gaseous NbCl⁻ (sextet, anion of: niobium monochloride) was studied in ωB97X-D3(BJ) (remark: a ground state's spin is unsure), where its q$_{Hirshfeld}$(Nb) equals -0.52 e, its q$_{Hirshfeld}$(Cl) equals -0.48 e, its Hirshfeld spin density on Nb equals 4.89 and its Hirshfeld spin density on Cl equals 0.11.
gaseous Nb(O)Me (name: methyloxoniobium) was studied in ωB97X-D3(BJ), where its q$_{Hirshfeld}$(Nb) equals 0.64 e, its q$_{Hirshfeld}$(O) equals -0.41 e, its net Hirshfeld charge on the Me ligand equals -0.22 e, its Hirshfeld spin density on Nb equals 1.97, its Hirshfeld spin density on O equals -0.02 and its Hirshfeld spin on the Me ligand equals 0.05.
Within ωB97X-D3(BJ), gaseous NbF3⁻ (doublet, anion of: niobium trifluoride) (remark: a ground state's spin is unsure) is found to have a q$_{Hirshfeld}$(Nb) of 0.09 e, a lowest Hirshfeld (stockholder) charge at any one fluorine centre of -0.37 e, a highest net charge on an individual fluorine atom from Hirshfeld population analysis of -0.35 e, a Hirshfeld spin density on Nb of 0.91, a lowest Hirshfeld spin population (N$_{α}$ − N$_{β}$) on one F atom of 0.00 and a max. Hirshfeld spin on any one F atom of 0.04.
gaseous Nb(OEt)5⁺ (doublet, cation of: pentaethoxoniobium) was studied in ωB97X-D3(BJ), where its q$_{Hirshfeld}$(Nb) equals 1.00 e, its least positive Hirshfeld charge on one ethoxo ligand equals -0.08 e, its most positive Hirshfeld charge on one ethoxo ligand equals 0.23 e, its Hirshfeld spin density on Nb equals 0.00, its lowest Hirshfeld spin population on one ethoxo ligand equals 0.00 and its highest Hirshfeld spin population on one ethoxo ligand equals 0.96.
Within ωB97X-D3(BJ), gaseous NbMe4 (name: tetramethylniobium) is found to have a q$_{Hirshfeld}$(Nb) of 0.76 e, a Hirshfeld charge q(CH3) of each methyl ligand of -0.19 e, a Hirshfeld spin density on Nb of 0.84 and a sum of Hirshfeld atomic spin populations within each CH3 ligand of 0.04.
gaseous Nb(NH2) (name: amidoniobium) was studied in ωB97X-D3(BJ), where its q$_{Hirshfeld}$(Nb) equals 0.20 e, its Hirshfeld fragment charge of the amide (NH2) ligand equals -0.20 e, its Hirshfeld spin density on Nb equals 3.93 and its sum of Hirshfeld atomic spin populations over the amido ligand equals 0.07.
gaseous NbCl5(AsH3)⁺ (doublet, in loosely held pieces, cation of: (arsine)pentachloroniobium) was studied in ωB97X-D3(BJ) (remark: DFT may falsely share the charge between the ion's pieces), where its q$_{Hirshfeld}$(Nb) equals 0.77 e, its lowest Hirshfeld (stockholder) charge at any one chlorine centre equals -0.12 e, its highest net charge on an individual chlorine atom from Hirshfeld population analysis equals -0.03 e, its Hirshfeld spin density on Nb equals 0.02, its lowest Hirshfeld spin population (N$_{α}$ − N$_{β}$) on one Cl atom equals 0.01 and its max. Hirshfeld spin on any one Cl atom equals 0.26.
Within ωB97X-D3(BJ), gaseous NbFCl3⁺ (singlet, cation of: trichlorofluoroniobium) is found to have a q$_{Hirshfeld}$(Nb) of 1.00 e, a q$_{Hirshfeld}$(F) of -0.13 e and a Hirshfeld charge on each Cl atom of 0.04 e.
Within ωB97X-D3(BJ), gaseous NbO(NH2) (name: amidooxoniobium) is found to have a q$_{Hirshfeld}$(Nb) of 0.60 e, a q$_{Hirshfeld}$(O) of -0.43 e, a Hirshfeld fragment charge of the amide (NH2) ligand of -0.17 e, a Hirshfeld spin density on Nb of 1.95, a Hirshfeld spin density on O of 0.01 and a sum of Hirshfeld atomic spin populations over the amido ligand of 0.05.
gaseous NbCl5(OH2) (name: aquapentachloroniobium) was studied in ωB97X-D3(BJ), where its q$_{Hirshfeld}$(Nb) equals 0.71 e, its lowest Hirshfeld (stockholder) charge at any one chlorine centre equals -0.23 e, its highest net charge on an individual chlorine atom from Hirshfeld population analysis equals -0.10 e and its Hirshfeld charge on the aqua ligand equals 0.19 e.
gaseous NbH5⁺ (doublet, rearranged, cation of: niobium pentahydride) was studied in ωB97X-D3(BJ), where its q$_{Hirshfeld}$(Nb) equals 0.95 e, its lowest Hirshfeld (stockholder) charge at any one hydrogen centre equals -0.10 e, its highest net charge on an individual hydrogen atom from Hirshfeld population analysis equals 0.04 e, its Hirshfeld spin density on Nb equals 0.94, its lowest Hirshfeld spin population (N$_{α}$ − N$_{β}$) on one H atom equals 0.01 and its max. Hirshfeld spin on any one H atom equals 0.02.
gaseous NbI2⁻ (quintet, anion of: niobium diiodide) was studied in ωB97X-D3(BJ), where its q$_{Hirshfeld}$(Nb) equals -0.08 e, its Hirshfeld charge on each I atom equals -0.46 e, its Hirshfeld spin density on Nb equals 3.75 and its Hirshfeld ρ$_{s}$ per I atom equals 0.13.
gaseous NbF5(AsH3)⁻ (doublet, anion of: (arsine)pentafluoroniobium) was studied in ωB97X-D3(BJ), where its q$_{Hirshfeld}$(Nb) equals 0.68 e, its lowest Hirshfeld (stockholder) charge at any one fluorine centre equals -0.40 e, its highest net charge on an individual fluorine atom from Hirshfeld population analysis equals -0.32 e, its Hirshfeld charge on the arsine ligand equals 0.11 e, its Hirshfeld spin density on Nb equals 0.78 and its lowest Hirshfeld spin population (N$_{α}$ − N$_{β}$) on one F atom equals 0.00.
gaseous NbF5(NH3) (name: amminepentafluoroniobium) was studied in ωB97X-D3(BJ), where its q$_{Hirshfeld}$(Nb) equals 1.03 e, its lowest Hirshfeld (stockholder) charge at any one fluorine centre equals -0.27 e, its highest net charge on an individual fluorine atom from Hirshfeld population analysis equals -0.23 e and its Hirshfeld ligand charge q(NH₃) equals 0.27 e.
Within ωB97X-D3(BJ), gaseous NbO(OH)2⁻ (singlet, anion of: dihydroxooxoniobium) is found to have a q$_{Hirshfeld}$(Nb) of 0.21 e, a net Hirshfeld charge on the single-atom oxygen ligand of the central niobium of -0.55 e and a net charge of each hydroxo group from Hirshfeld population analysis of -0.33 e.
gaseous Nb(SH)⁺ (quartet, cation of: (sulfanyl)niobium) was studied in ωB97X-D3(BJ), where its q$_{Hirshfeld}$(Nb) equals 0.99 e, its Hirshfeld charge of the sulfanyl group equals 0.01 e, its Hirshfeld spin density on Nb equals 2.96 and its Hirshfeld spin population on the sulfanyl ligand equals 0.04.
gaseous Nb(NMe2)4⁺ (singlet, cation of: tetrakis(dimethylamido)niobium) was studied in ωB97X-D3(BJ), where its q$_{Hirshfeld}$(Nb) equals 0.88 e and its net Hirshfeld charge of each dimethylamido group equals 0.03 e.
Within ωB97X-D3(BJ), gaseous NbI5⁺ (doublet, rearranged, cation of: niobium pentaiodide) is found to have a q$_{Hirshfeld}$(Nb) of 0.45 e, a lowest Hirshfeld (stockholder) charge at any one iodine centre of 0.05 e, a highest net charge on an individual iodine atom from Hirshfeld population analysis of 0.16 e, a Hirshfeld spin density on Nb of 0.03, a lowest Hirshfeld spin population (N$_{α}$ − N$_{β}$) on one I atom of 0.00 and a max. Hirshfeld spin on any one I atom of 0.52.
Within ωB97X-D3(BJ), gaseous NbCl4(NHMe)⁻ (doublet, anion of: tetrachloro(methylamido)niobium) is found to have a q$_{Hirshfeld}$(Nb) of 0.59 e, a lowest Hirshfeld (stockholder) charge at any one chlorine centre of -0.39 e, a highest net charge on an individual chlorine atom from Hirshfeld population analysis of -0.32 e, a Hirshfeld charge on the methylamido ligand of -0.22 e, a Hirshfeld spin density on Nb of 0.82 and a lowest Hirshfeld spin population (N$_{α}$ − N$_{β}$) on one Cl atom of 0.01.
gaseous NbOBr (name: bromooxoniobium) was studied in ωB97X-D3(BJ), where its q$_{Hirshfeld}$(Nb) equals 0.66 e, its q$_{Hirshfeld}$(O) equals -0.40 e, its q$_{Hirshfeld}$(Br) equals -0.26 e, its Hirshfeld spin density on Nb equals 1.97, its Hirshfeld spin density on O equals -0.03 and its Hirshfeld spin density on Br equals 0.06.
Within ωB97X-D3(BJ), gaseous NbOCl2 (name: dichlorooxoniobium) is found to have a q$_{Hirshfeld}$(Nb) of 0.79 e, a q$_{Hirshfeld}$(O) of -0.37 e, a Hirshfeld charge on each Cl atom of -0.21 e, a Hirshfeld spin density on Nb of 0.97, a Hirshfeld spin density on O of -0.01 and a Hirshfeld ρ$_{s}$ per Cl atom of 0.02.
Within ωB97X-D3(BJ), gaseous Nb(NH2)2⁺ (triplet, cation of: diamidoniobium) is found to have a q$_{Hirshfeld}$(Nb) of 0.98 e, a net charge of each amido ligand from Hirshfeld population analysis of 0.01 e, a Hirshfeld spin density on Nb of 1.96 and a spin population per NH2 ligand (Hirshfeld) of 0.02.
gaseous NbCl5(AsH3)⁻ (doublet, anion of: (arsine)pentachloroniobium) was studied in ωB97X-D3(BJ), where its q$_{Hirshfeld}$(Nb) equals 0.49 e, its lowest Hirshfeld (stockholder) charge at any one chlorine centre equals -0.36 e, its highest net charge on an individual chlorine atom from Hirshfeld population analysis equals -0.28 e, its Hirshfeld charge on the arsine ligand equals 0.10 e, its Hirshfeld spin density on Nb equals 0.78 and its lowest Hirshfeld spin population (N$_{α}$ − N$_{β}$) on one Cl atom equals 0.00.
Within ωB97X-D3(BJ), gaseous NbO2F (name: fluorodioxoniobium) is found to have a q$_{Hirshfeld}$(Nb) of 1.15 e, a Hirshfeld charge on each O atom of -0.42 e and a q$_{Hirshfeld}$(F) of -0.30 e.
gaseous Nb(NtBu)Br2⁻ (triplet, anion of: dibromo(tert-butylimido)niobium) was studied in ωB97X-D3(BJ), where its q$_{Hirshfeld}$(Nb) equals 0.32 e, its NtBu Hirshfeld charge equals -0.47 e, its Hirshfeld charge on each Br atom equals -0.42 e, its Hirshfeld spin density on Nb equals 1.87, its integrated Hirshfeld spin density on the tert-butylimido ligand equals -0.02 and its Hirshfeld ρ$_{s}$ per Br atom equals 0.08.
Within ωB97X-D3(BJ), gaseous NbF4 (name: niobium tetrafluoride) is found to have a q$_{Hirshfeld}$(Nb) of 1.03 e, a Hirshfeld charge on each F atom of -0.26 e, a Hirshfeld spin density on Nb of 0.85 and a Hirshfeld ρ$_{s}$ per F atom of 0.04.
gaseous NbS2⁻ (triplet, anion of: niobium disulfide) was studied in ωB97X-D3(BJ), where its q$_{Hirshfeld}$(Nb) equals 0.18 e, its Hirshfeld charge on each S atom equals -0.59 e, its Hirshfeld spin density on Nb equals 1.99 and its Hirshfeld ρ$_{s}$ per S atom equals 0.01.
Within ωB97X-D3(BJ), gaseous Nb(NtBu)(OH)3⁻ (doublet, anion of: (tert-butylimido)trihydroxoniobium) is found to have a q$_{Hirshfeld}$(Nb) of 0.63 e, a NtBu Hirshfeld charge of -0.57 e, a least positive Hirshfeld partial charge on a hydroxide ligand of -0.37 e, a max. Hirshfeld charge per OH ligand of -0.32 e, a Hirshfeld spin density on Nb of 0.85 and an integrated Hirshfeld spin density on the tert-butylimido ligand of 0.01.
Within ωB97X-D3(BJ), gaseous Nb(OMe)⁺ (quartet, cation of: methoxoniobium) is found to have a q$_{Hirshfeld}$(Nb) of 0.94 e, a sum of Hirshfeld atomic charges over the OCH3 ligand of 0.06 e, a Hirshfeld spin density on Nb of 3.00 and a Hirshfeld ρ$_{spin}$(OCH₃) of 0.00.
Within ωB97X-D3(BJ), gaseous NbF4(NHMe) (name: tetrafluoro(methylamido)niobium) is found to have a q$_{Hirshfeld}$(Nb) of 1.07 e, a lowest Hirshfeld (stockholder) charge at any one fluorine centre of -0.26 e, a highest net charge on an individual fluorine atom from Hirshfeld population analysis of -0.25 e and a Hirshfeld charge on the methylamido ligand of -0.06 e.
gaseous NbO2(OH)⁻ (doublet, anion of: hydroxodioxoniobium) was studied in ωB97X-D3(BJ), where its q$_{Hirshfeld}$(Nb) equals 0.48 e, its Hirshfeld partial charge of each terminal O ligand at the Nb center equals -0.58 e, its Hirshfeld charge on the OH ligand equals -0.33 e, its Hirshfeld spin density on Nb equals 0.97, its Hirshfeld spin population on each terminal O atom bonded to the central Nb equals 0.01 and its Hirshfeld spin population of the OH ligand equals 0.01.
gaseous Nb(NtBu)F2 (name: (tert-butylimido)difluoroniobium) was studied in ωB97X-D3(BJ), where its q$_{Hirshfeld}$(Nb) equals 0.83 e, its NtBu Hirshfeld charge equals -0.23 e, its Hirshfeld charge on each F atom equals -0.30 e, its Hirshfeld spin density on Nb equals 0.99, its integrated Hirshfeld spin density on the tert-butylimido ligand equals -0.01 and its Hirshfeld ρ$_{s}$ per F atom equals 0.01.